Q: What does HSE06 give for the point defect V_{P}^0 (next to 3 Ga and 1 In) in monoclinic Ga3In2P2Sb3 (Cm) (30-atom cell, from the pure elements) (remark: doubtful: it includes the strain energy of another functional's geometry)?
A: The defect formation energy is 2.95 eV.

Task: estimate the HSE06 result for the point defect V_{Zr}^0 (site 2 of 2) in a sheet of Se8TaZr3 (36-atom cell, from the pure elements) (remark: doubtful: it includes the strain energy of another functional's geometry).
Answer: defect formation energy 6.45 eV

Q: What does HSE06 give for the point defect V_{Al}^0 (site 1 of 3) in tetragonal AlN2Sc (P4mm) (48-atom cell, from the pure elements) (remark: doubtful: it includes the strain energy of another functional's geometry)?
A: The defect formation energy is 8.38 eV.

Q: What does r²SCAN+SOC give for the point defect H_{i}^0 in tetragonal Hf4N4Nb (I4/m) (36-atom cell, from the pure elements) (remark: doubtful: it includes the strain energy of another functional's geometry)?
A: The defect formation energy is -0.47 eV.

Task: estimate the PBEsol result for a neutral Nb vacancy in YNb2Pd9 (P4/mmm) (24-atom cell, from the pure elements).
Answer: defect formation energy 1.28 eV

Q: What does PET-OMAD-S (machine-learned potential) give for a neutral Se vacancy (site 6 of 6) in a sheet of ScBiSb2Se6 (20-atom cell, from the pure elements)?
A: The defect formation energy is 1.53 eV.

Task: estimate the WC result for the point defect Cd_{Ga}^0 in trigonal CdGa2O6Si (P-3m1) (40-atom cell, from the pure elements) (remark: doubtful: it includes the strain energy of another functional's geometry).
Answer: defect formation energy 3.63 eV

Q: What does vdW-DF2 give for a neutral Al vacancy in La5GaAl2 (I4/mcm) (32-atom cell, from the pure elements) (remark: doubtful: it includes the strain energy of another functional's geometry)?
A: The defect formation energy is 1.08 eV.

Task: estimate the r²SCAN+D3(BJ)-ATM result for the point defect Se_{Hg}^0 (site 1 of 4) in orthorhombic Hg4MgSeTe4 (Imm2) (30-atom cell, from the pure elements).
Answer: defect formation energy 1.47 eV

Task: estimate the r2SCAN result for a neutral Nb vacancy (site 4 of 4) in Nb4WSe10 (Cm) (45-atom cell, from the pure elements) (remark: doubtful: it includes the strain energy of another functional's geometry).
Answer: defect formation energy 4.89 eV

Q: What does r²SCAN+rVV10 give for the point defect Rh_{Mn}^0 in tetragonal Cu2MnRh5 (I4/mmm) (32-atom cell, from the pure elements)?
A: The defect formation energy is 0.78 eV.

Task: estimate the MS1 result for the point defect V_{Pt}^0 in cubic BiHf6Pt (Pm-3) (32-atom cell, from the pure elements) (remark: doubtful: it includes the strain energy of another functional's geometry).
Answer: defect formation energy 5.36 eV

Task: estimate the HSE06 result for the point defect V_{Se}^0 (site 5 of 8) in monoclinic Ge7Se8Sn (Pm) (32-atom cell, from the pure elements) (remark: doubtful: it includes the strain energy of another functional's geometry).
Answer: defect formation energy 2.30 eV

Q: What does PBEsol give for a neutral Zr interstitial in ZrVSe4 (P21) (24-atom cell, from the pure elements)?
A: The defect formation energy is -1.75 eV.

Q: What does HSE06 give for a neutral Pd vacancy (site 2 of 3) in Nb2RuPd5 (Pbam) (32-atom cell, from the pure elements) (remark: doubtful: it includes the strain energy of another functional's geometry)?
A: The defect formation energy is 2.37 eV.

Q: What does HSE06 give for a neutral Yb vacancy in YbRh2 (Fd-3m) (24-atom cell, Yb-rich) (remark: doubtful: it includes the strain energy of another functional's geometry)?
A: The defect formation energy is 0.85 eV.